Computed values

Formula & Space group & Functional & Remark & Bulk/shear modulus ratio & Compressional wave velocity [km/s] & Transverse sound velocity [km/s] & v_m [km/s] & θ_Debye [K] & Minimum lattice contribution to the thermal conductivity [W m-1 K-1] \\
\hline
tetragonal ordered LaAu2In0.5Al1.5 & P-4m2 & DFT (r2SCAN) & metallic, and in good metals electrons carry most of the heat & 2.78 & 3.89 & 1.92 & 2.15 & 230 & 0.55 \\